DFT results

According to HSE06, triclinic LiPHF5 (P-1, triclinic) has a theoretical bandgap of 9.94 eV. According to GW (G₀W₀@r2SCAN), orthorhombic RbB5C (Pmc21, orthorhombic) has a theoretical bandgap of 2.31 eV. According to HSE06, rhombohedral strontium tellurite (SrTeO3) (R3c, rhombohedral) has a theoretical bandgap of 3.71 eV. At the HSE06 level, Rb2Cu2SnTe4 (Fmm2) shows a theoretical bandgap of 1.13 eV. According to HSE06, monoclinic Sn3I8Cl12 (C2, monoclinic) has a theoretical bandgap of 1.72 eV. At the HSE06 level, orthorhombic BiZn2O2(PO4) (Pnma, orthorhombic) shows a theoretical bandgap of 4.55 eV. According to r2SCAN, K2HfS2F2 (C2/m) has a theoretical bandgap of 2.35 eV. At the r2SCAN+rVV10 level, tetragonal KAu2P (P4/nmm, tetragonal) shows a theoretical bandgap of 0.33 eV. According to PBE, hexagonal Zr3Mo3Si2P (P-62m, hexagonal) has a theoretical bandgap of 0.00 eV. At the r2SCAN+D4 level, monoclinic As2SO6 (C2, monoclinic) shows a theoretical bandgap of 4.45 eV. At the r2SCAN level, rhombohedral TlTmO2 (R-3m, rhombohedral) (remark: 4f levels left out) shows a theoretical bandgap of 1.61 eV. At the r2SCAN+rVV10 level, rhombohedral AgIn2AsSe2 (R3m, rhombohedral) shows a theoretical bandgap of 0.00 eV. At the HSE06 level, monoclinic Ba2UO2Cl2F4 (C2/m, monoclinic) shows a theoretical bandgap of 2.89 eV. According to HSE06, orthorhombic Tl2SnF4 (Fmm2, orthorhombic) has a theoretical bandgap of 2.87 eV. According to HSE06, tetragonal ordered Hg0.75Zn0.25Te (I-42m, tetragonal) has a theoretical bandgap of 0.00 eV. At the r2SCAN level, orthorhombic LaB3C3 (Amm2, orthorhombic) shows a theoretical bandgap of 0.00 eV. According to HSE06, TaNb2N5 (Cmcm) has a theoretical bandgap of 1.79 eV. At the HSE06 level, triclinic CaHgCl4 (P-1, triclinic) shows a theoretical bandgap of 3.84 eV. At the r2SCAN+D4 level, ZnZrN2 (P3m1) shows a theoretical bandgap of 0.69 eV. At the HSE06 level, monoclinic CsZnSb (P21/c, monoclinic) shows a theoretical bandgap of 1.34 eV. At the r2SCANh level, Mg2OsH6 (R-3) shows a theoretical bandgap of 4.61 eV. At the HSE06 level, cubic Ba3PI3 (Pm-3m, cubic) shows a theoretical bandgap of 1.38 eV. At the r2SCAN level, monoclinic BaPbO2 (Pm, monoclinic) shows a theoretical bandgap of 1.45 eV. According to HSE06, KNbS2 (P63/mmc) has a theoretical bandgap of 1.34 eV. According to HSE06, tetragonal LiBiOI2 (P4/nmm, tetragonal) has a theoretical bandgap of 1.72 eV. According to r2SCAN, Na3Dy2(BO3)3 (C2) (remark: 4f levels left out) has a theoretical bandgap of 4.80 eV. According to HSE06, orthorhombic BiMg2O2(PO4) (Pnma, orthorhombic) has a theoretical bandgap of 5.08 eV. According to HSE06, SrMgF4 (Cmc21) has a theoretical bandgap of 9.12 eV. At the G0W0 with spin-orbit coupling level, monoclinic BiGa(PO4)2 (C2, monoclinic) shows a theoretical bandgap of 6.74 eV. At the r2SCAN level, ZrZnInAl (Pmmm) shows a theoretical bandgap of 0.00 eV. At the HSE06 level, trigonal RbAu3Te2 (P-3m1, trigonal) shows a theoretical bandgap of 1.85 eV. According to r2SCAN, tetragonal Cu2MoSe4 (I-42m, tetragonal) has a theoretical bandgap of 1.09 eV.